Simulation summary

We ran SevenNet-l3i5 (machine-learned potential) on PtAg₃Ga₄ (#146) and found that its elastic constant C11 is 97.03 GPa, its elastic constant C12 is 97.68 GPa, its elastic constant C13 is 85.23 GPa, its elastic constant C33 is 122.8 GPa and its elastic constant C44 is -0.52 GPa.